Measurements on BeO (wurtzite, P63mc) find a band gap of 10.59 eV. Calculations on BeO (#87) with B3LYP yield a calculated smallest valence-to-conduction band gap at the same k-point of 8.719 eV. Calculations on NaIrTe₂ (#160) with HSE06 yield a calculated smallest valence-to-conduction band gap at the same k-point of 1.462 eV. With LDA, we obtain for CsKPdO₂ (#12) a calculated smallest valence-to-conduction band gap at the same k-point of 1.389 eV. Calculations on CdInAlSe₃Te (#1) (uniaxial [100] strain of +2.4%) with HISS yield a calculated smallest valence-to-conduction band gap at the same k-point of 2.472 eV. Calculations on Cs2TiBr6 (Fm-3m) with SCAN yield a calculated smallest valence-to-conduction band gap at the same k-point of 1.860 eV. Calculations on Ca₂NH (#164) with mTASK yield a calculated smallest valence-to-conduction band gap at the same k-point of 4.186 eV. With LDA, we obtain for YAgO₂ (#194) (under 12 GPa pressure) a calculated smallest valence-to-conduction band gap at the same k-point of 2.845 eV. With HLE17, we obtain for Ba₂LaTaO₆ (#12) a calculated smallest valence-to-conduction band gap at the same k-point of 3.495 eV. Experiment gives NaBr (NaCl structure, Fm-3m) at ambient pressure a band gap of 7.5 eV. Calculations on rocksalt NaBr (#225) (under 6 GPa pressure) with HSE06@PBE yield a calculated smallest valence-to-conduction band gap at the same k-point of 6.016 eV. With B3PW91, we obtain for Ga₆As₅Sb (#115) (same cell size and shape as Al₆As₅Sb) a calculated smallest valence-to-conduction band gap at the same k-point of 1.217 eV. With HSE06, we obtain for SrAlGaSe4 (Ama2) (on the lattice of BaAlGaSe4) a calculated smallest valence-to-conduction band gap at the same k-point of 3.497 eV. Calculations on Ba₂PdPtH₈ (#12) with HSE12+SOC yield a calculated smallest valence-to-conduction band gap at the same k-point of 3.514 eV and a hole effective mass mh* harmonically averaged over directions of 0.650 m_e. Calculations on ZnTl₂SnP₄ (#121) with HSE06 yield a calculated smallest valence-to-conduction band gap at the same k-point of 0.571 eV. Calculations on RbScTe₂ (#194) (ε_biax = +1.6% in the (0001) plane, all other strains zero) with LDA yield a calculated smallest valence-to-conduction band gap at the same k-point of 1.293 eV. With LC-ωPBE, we obtain for ScAlN₂ (#115) (ε_biax = +2% in the (001) plane, all other strains zero) a calculated smallest valence-to-conduction band gap at the same k-point of 9.423 eV. Calculations on Al₄P₃As (#115) (uniaxial [100] strain of -0.8%) with LDA yield a calculated smallest valence-to-conduction band gap at the same k-point of 1.352 eV. As measured, Y3NbO7 (Fm-3m) has a Young's modulus of 236 GPa. Calculations on Y3NbO7 (Cmcm) with HSE06 yield a calculated smallest valence-to-conduction band gap at the same k-point of 4.562 eV, a hole effective mass mh* harmonically averaged over directions of 1.843 m_e, an arithmetic mean of the Voigt and Reuss shear moduli of 87.87 GPa, an E_VRH of 220.5 GPa, a Voigt-Reuss-Hill Poisson ratio ν_VRH of 0.255 and a longitudinal sound velocity vl (polycrystalline) of 6.980 km/s. With RS-DDH, we obtain for Cs2TiSe3 (Cmcm) a calculated smallest valence-to-conduction band gap at the same k-point of 2.291 eV. With GW (G0W0 from PBE), we obtain for K₂Sn₂Se₅S (#1) a calculated smallest valence-to-conduction band gap at the same k-point of 2.350 eV. Calculations on Cs₅AgCl₄ (#139) with r2SCAN yield a calculated smallest valence-to-conduction band gap at the same k-point of 1.678 eV. Calculations on CrP₂ (#194) with r2SCAN yield a calculated smallest valence-to-conduction band gap at the same k-point of 0.434 eV. With HSE06, we obtain for Lu₂OSeF₂ (#166) (biaxially strained by -1% in the (11-20) plane) a calculated smallest valence-to-conduction band gap at the same k-point of 3.869 eV. Calculations on Ca2PbCl6 (C2/m) with DD-r2SCANH yield a calculated smallest valence-to-conduction band gap at the same k-point of 6.161 eV. With TASK, we obtain for Rb₂NaInI₄ (#10) a calculated smallest valence-to-conduction band gap at the same k-point of 4.503 eV.